r2SCAN meta-GGA run on LuZnAsO [P4/nmm] finished: formation energy from the elements = -1.96 eV/atom